Calculated properties

K2NaHgF6 (space group P21/c)
functional: r²SCAN shifted to the HSE06 gap
refractive index at long wavelengths: 1.69
electronic permittivity: 2.86
refractive index at 589 nm: 1.64
birefringence at long wavelengths: 0.128
birefringence at 589 nm: 0.261
onset of direct absorption at 1 per μm: 1.41 eV

monoclinic SrNi2(AsO4)2·2H2O (space group C2/m)
functional: r²SCAN+U
magnetic moment: 0.00 μB per atom

monoclinic Al3Hf2Si2 (space group C2/m)
functional: r2SCAN
volume: 16.3 Å³ per atom

hexagonal BaLaNi4Si2 (space group P-6m2)
functional: r2SCAN
interband ε2 (0.5 eV): 27
interband ε2 (0.75 eV): 16
interband ε2 (1 eV): 17
interband ε2 (1.25 eV): 18
interband ε2 (1.5 eV): 16
interband ε2 (2 eV): 13

cubic CoInIrSc (space group F-43m)
functional: r2SCAN
shear modulus: 67.1 GPa
Young's modulus: 174 GPa
Poisson ratio: 0.30
density: 10.6 g/cm³
hydrostatic bulk modulus: 145 GPa
universal anisotropy index: 0.76

tetragonal Ti5VZn4 (space group P4/mmm)
functional: r²SCAN + SOC
orbital moments (spins along c, V): -0.022 μB
orbital moments (spins along a, V): -0.020 μB

monoclinic GaInSe3 (space group Cc)
functional: r²SCAN+rVV10 shifted to the HSE06 gap
refractive index at long wavelengths: 2.66
electronic permittivity: 7.07
refractive index at 589 nm: 2.99
birefringence at long wavelengths: 0.083
birefringence at 589 nm: 0.128
onset of direct absorption at 1 per μm: 1.94 eV

tetragonal N5TaY4 (space group I4)
functional: r2SCAN
wavelength (dip in reflectance): 530 nm
reflectance (dip in reflectance): 5 %